Ca2RhPt3Ge4 (P-4m2, No. 115)
functional: DFT (r2SCAN)
mean atoms-in-molecules (AIM) basin volume for Ca: 13.3 Å3
mean atoms-in-molecules (AIM) basin volume for Rh: 19.6 Å3
mean atoms-in-molecules (AIM) basin volume for Pt: 24.3 Å3
mean atoms-in-molecules (AIM) basin volume for Ge: 16.1 Å3